Computed values

formula; case; method; remark; net atomic charge on the attacked Ti (Bader) [e]; QTAIM charge of the leaving O atom [e]
SrTiO3 glass; reaction Ti-O + HCl → Ti-Cl + H-O of one molecule with one Ti-O bond, at one 1.79 Å bond picked for a low transition state, with the attacked Ti bonded to 5 O, and the leaving O to 2 Ti and 1 Sr at angles of 106° and 157° to the bond, before the molecule comes; r2SCAN+rVV10; a learned potential made the glass; 2.21; -1.16